First-principles data

DFT (PBEsol) run on HfMoSe₁₀, isolated sheet finished: calculated band gap = 0.00 eV
DFT (PBE) run on NaCuTe [P4/nmm, tetragonal] finished: calculated band gap = 0.61 eV
B3PW91 run on Al₂PAs [P3m1, trigonal] finished: calculated band gap = 2.83 eV
DFT (PBE) run on γ-Ca2SiO4 [Pnma] finished: calculated band gap = 4.34 eV
HSE06@PBE run on Zn₂SSe [Ima2, orthorhombic] finished: calculated band gap = 2.46 eV
DFT (PBEsol) run on Y3Al2BN6 [P3m1] finished: calculated band gap = 1.64 eV
DFT (PBEsol) run on W2VSi3 [Cm] finished: calculated band gap = 0.00 eV
HSE06@PBE run on body-centered tetragonal ZnO, under an applied pressure of 6 GPa finished: calculated band gap = 2.71 eV; vs measured: ZnO (P63mc) at ambient pressure: band gap 3.2 eV (300 K)
PBE+D3(BJ) run on Sn₂Si₃C₅ [R3m, rhombohedral] finished: calculated band gap = 0.71 eV
revPBE+D3(BJ) run on AuBiAsF [P3m1, trigonal], keeping the AuBiPF lattice finished: calculated band gap = 0.00 eV
hybrid DFT (HSE06) run on Sn₄S₅Te₃ [Cm, monoclinic] finished: calculated band gap = 0.00 eV
HSE06@PBE run on HfCl₄ [P2/c, monoclinic], uniaxially strained by -1% along [001] finished: calculated band gap = 5.47 eV
DFT (PBE) run on Nb₂WVO₈ [C2/m, monoclinic], (100) in-plane biaxial strain of +0.8% (remark: not the ground state) finished: calculated band gap = 0.00 eV
PBE0@PBE run on TlMgLaMoO₆ [F-43m, cubic] finished: calculated band gap = 2.84 eV
hybrid DFT (HSE06) run on TaNbO₅ [Cmcm, orthorhombic] finished: calculated band gap = 2.63 eV
DFT (PBEsol) run on MnZnPI [P3m1, trigonal] (remark: not the ground state) finished: calculated band gap = 0.00 eV